DFT results

According to r²SCAN+rVV10, CoZnPF [P4/nmm] has a mass density of 4.84 g/cm³, an E_compound − E_competing phases of 220 meV atom⁻¹, an atomisation energy per atom of 3.81 eV atom⁻¹ and an electronic density of states at the Fermi level N(EF) of 0.53 per eV per atom. At the r²SCAN+rVV10 level, Mn3ZrS5 [C2/m] shows a mass density of 4.31 g/cm³, an E_compound − E_competing phases of 17 meV atom⁻¹ and an atomisation energy per atom of 4.84 eV atom⁻¹. According to r²SCAN+rVV10, Bi2SnS5 [P21/m] has a mass density of 5.84 g/cm³, an E_compound − E_competing phases of 23 meV atom⁻¹ and an atomisation energy per atom of 3.45 eV atom⁻¹. At the r2SCAN meta-GGA level, CuIn3Si2 [Pbcm] shows a mass density of 5.85 g/cm³, an E_compound − E_competing phases of 79 meV atom⁻¹, an atomisation energy per atom of 3.36 eV atom⁻¹ and an electronic density of states at the Fermi level N(EF) of 0.28 per eV per atom.